Task: estimate the HSE06 result for L10 PtV (biaxially strained by +3% in the (100) plane).
Answer: density of states within about 0.2 eV of the Fermi level 0.455 states/eV per atom, mean Fermi velocity 6.693 10⁵ m/s, energy relative to the unstrained cell 47.92 meV/atom and mean in-plane stress, positive in tension 17.35 GPa

Task: estimate the r²SCAN+SOC result for Ti5Ru (P4/mmm).
Answer: density of states within about 0.2 eV of the Fermi level 1.261 states/eV per atom

Task: estimate the r²SCAN result for ScCaAs (P4/nmm, No. 129).
Answer: density of states within about 0.2 eV of the Fermi level 0.661 states/eV per atom, Drude plasma energy (mean over directions) 1.677 eV, Drude plasma energy (in the basal plane) 1.632 eV, Drude plasma energy (along c) 1.766 eV, resistivity times mean free path, ρλ (mean over directions) 40.00 10⁻¹⁶ Ω m² and resistivity times mean free path, ρλ (in the basal plane) 37.11 10⁻¹⁶ Ω m²

Task: estimate the HSE06 result for PbGe<sub>7</sub> (P-4m2, No. 115).
Answer: density of states within about 0.2 eV of the Fermi level 0.013 states/eV per atom, shear modulus (Hill average) 44.52 GPa, Young's modulus (Hill average) 107.8 GPa, elastic constant C11 128.3 GPa, elastic constant C12 18.76 GPa and elastic constant C13 39.61 GPa

Q: What does LDA give for ZnAuLaAs<sub>2</sub> (P3m1, No. 156)?
A: The density of states within about 0.2 eV of the Fermi level is 0.064 states/eV per atom.

Task: estimate the N12-SX result for InAg<sub>3</sub> (P-6m2, No. 187) (cell parameters taken from Ag<sub>3</sub>Al).
Answer: density of states within about 0.2 eV of the Fermi level 0.154 states/eV per atom and mean Fermi velocity 14.29 10⁵ m/s

Q: What does TM give for D022 Ni<sub>3</sub>V (biaxially strained by +0.75% in the (001) plane)?
A: The density of states within about 0.2 eV of the Fermi level is 0.638 states/eV per atom, the mean Fermi velocity is 2.762 10⁵ m/s, the energy relative to the unstrained cell is 1.176 meV/atom and the mean in-plane stress, positive in tension is 2.488 GPa.

Q: What does HSE06 give for rhombohedral antimony (R-3m, No. 166) (under +1.12% shear between [1-100] and [0001])?
A: The density of states within about 0.2 eV of the Fermi level is 0.049 states/eV per atom, the energy relative to the unstrained cell is 0.403 meV/atom and the shear stress is 0.362 GPa.

Task: estimate the HSE06 result for IrTiGe (P-6m2, No. 187) (uniaxial strain ε = +0.75% along [0001]).
Answer: density of states within about 0.2 eV of the Fermi level 0.523 states/eV per atom, mean Fermi velocity 5.371 10⁵ m/s, energy relative to the unstrained cell 0.744 meV/atom and uniaxial stress, positive in tension 2.275 GPa

Task: estimate the PBEsol result for MnP-type nickel monosilicide (Pnma, No. 62) (uniaxial strain ε = +1.5% along [010]).
Answer: density of states within about 0.2 eV of the Fermi level 0.251 states/eV per atom, energy relative to the unstrained cell 1.065 meV/atom and uniaxial stress, positive in tension 2.025 GPa

Q: What does LDA give for Zn3SiAl (P63mc) (remark: doubtful: the k-mesh, or the interpolation on it, may be too coarse)?
A: The density of states within about 0.2 eV of the Fermi level is 0.257 states/eV per atom.

Q: What does OFR2 give for Ga<sub>2</sub>ZnAuLa (I-4m2, No. 119)?
A: The density of states within about 0.2 eV of the Fermi level is 0.365 states/eV per atom.